Crystal	Space group	Functional	Remark	Mixing enthalpy with respect to I4̄2m Si₅C₃ and I4̄2m Ge₅C₃ [meV atom⁻¹]
C3 Ge4 Si1	I4̄2m	LC-ωPBE	doubtful: it includes the strain energy of another functional's geometry	73.33